With HSE06, we obtain for the (10-10) surface plane of CaZnPb (space group P63mc) (12.2 Å thick layer) a calculated E_gap of 0.00 eV. With TASK, we obtain for the neutral indium self-interstitial in Ti3Au2In (space group P4/mmm) (24 atoms per supercell) a density of electronic states g(E) within roughly 0.4 eV on either side of the Fermi level of 0.573 states/eV per atom, a degree of spin polarisation around E_F of 16.04 % and a maximum spin magnetic moment on a single atom of 1.158 μ_B. Calculations on the (101) surface plane of CaAu4Ag2 (space group I4/mmm) (4.3 Å thick layer) with PET-OMat-S (machine-learned potential) yield a specific surface energy of 0.80 J/m^2. Calculations on K2HgSeTe (space group P21/m) with LDA (remark: doubtful: it includes the strain energy of another functional's geometry) yield a formation energy from the elements of -0.76 eV per atom. Calculations on a manganese atom occupying a cobalt lattice site (site 1 of 5) in RuCo (space group P3m1) (with 20% manganese) with r2SCAN (remark: doubtful) yield a density of electronic states g(E) within roughly 0.4 eV on either side of the Fermi level of 0.961 states/eV per atom, a degree of spin polarisation around E_F of -14.11 %, a total spin moment per cell of 9.763 μ_B and a maximum spin magnetic moment on a single atom of 3.443 μ_B. Calculations on HfNb2VN4 (space group P3m1) with SCAN yield a density of electronic states g(E) within roughly 0.4 eV on either side of the Fermi level of 0.301 states/eV per atom. Calculations on a sheet of 2H-CdI2 (space group P-3m1) (3 layers) with rev-vdW-DF2 yield an electron affinity of 4.19 eV. Calculations on the (10-10) surface of Pt3Ag2 (space group P-3m1) (9.5 Å film) with SOGGA (remark: doubtful: it includes the strain energy of another functional's geometry) yield a specific surface energy of 2.05 J/m^2. Calculations on the neutral scandium self-interstitial in ordered Sc3Ga0.25Al0.75 (space group P4/mmm) (32 atoms per supercell) with r2SCAN+SOC yield a density of electronic states g(E) within roughly 0.4 eV on either side of the Fermi level of 1.167 states/eV per atom. With HSE06, we obtain for the (11-20) surface plane of PbCd2STe2 (space group P3m1) (9.3 Å thick layer) an ionization potential (IP) of 5.41 eV. Calculations on ordered Ta1.6Nb0.4C (space group P-1) with PBEsol yield a density of electronic states g(E) within roughly 0.4 eV on either side of the Fermi level of 0.323 states/eV per atom. Calculations on TaNb2AlB8 (space group P6/mmm) with HSE06 yield a density of electronic states g(E) within roughly 0.4 eV on either side of the Fermi level of 0.214 states/eV per atom. Calculations on KIrS2 (space group R-3m) with MACE-MPA-0 (machine-learned potential) yield an incompressibility of 66 GPa. With PBEsol, we obtain for a germanium atom occupying an aluminum lattice site in Hf4NiAl (space group I422) (substitution level 1/4) a density of electronic states g(E) within roughly 0.4 eV on either side of the Fermi level of 1.076 states/eV per atom. Calculations on Co8Au (space group I4/mmm) with PBEsol yield a polycrystalline shear wave velocity of 3.108 km s⁻¹ and a Debye temperature from elastic constants of 462.1 K. With r2SCAN, we obtain for a (110) film of Sr4RhAg2 (about 13 Å thick (on the ordered crystal's own axes)) a calculated E_gap of 0.00 eV. With PBEsol, we obtain for Li2AcBS4 (space group I-42m) a formation energy from the elements of -1.39 eV per atom. Calculations on a silver atom occupying a gold lattice site (site 2 of 3) in La2Au4Ga3Al (space group C222) (substitution level 1/12) with PBEsol yield a lattice parameter a of 6.237 angstrom, a unit-cell parameter b of 6.270 angstrom, a lattice constant c of 10.40 angstrom, a mean distance between the dopant and its 4 nearest neighbours of 2.621 angstrom and a per-atom volume change ΔV/V_0 of 0.051 %. With r2SCAN+rVV10, we obtain for an atomically thin sheet of CoAlCl6 an electron affinity of 5.46 eV. Calculations on a silicon atom occupying an aluminum lattice site (next to 8 Al, 2 Nb, 1 Ta and 1 W) in TaNbWAl9 (space group Fmm2) (substitution level 1/27) with r2SCAN-L (remark: doubtful: it includes the strain energy of another functional's geometry) yield a substitution energy E_sub of 0.86 eV. Calculations on CsLiSeO4 (space group F-43m) with PBEsol (remark: without LO-TO splitting) yield a highest-frequency Γ mode without LO–TO splitting of 886 cm^-1. Calculations on Ti8CoNi3 (space group C2/m) with MACE-MPA-0 (machine-learned potential) yield an average volume per atom of 14.7 Å3/atom. With PBEsol, we obtain for the (001) surface plane of CsHg2GaTe4 (space group I222) (18.9 Å thick layer) an ionization potential (IP) of 5.29 eV. Calculations on LaPdGa2Si (space group C2) with r2SCAN yield a density of electronic states g(E) within roughly 0.4 eV on either side of the Fermi level of 0.263 states/eV per atom.